First-principles data

r2SCAN molecular dynamics run on (100)-oriented molybdenum with 2.5 × 10¹⁴ nitrogen atoms/cm² added to its bare surface, recoil ejection of Mo from the surface, kick along the outward normal to Mo, 9 Mo-Mo and 2 Mo-N bonds to the surface, 0.47 Å below the highest atom, 0.79 nm² cell at 0 K (remark: not checked against measurements; r2SCAN probably overstates the slab's magnetism) finished: outward kinetic energy left to the Mo once it has escaped (estimated after a recoil of 9.866 eV) = 3.25 eV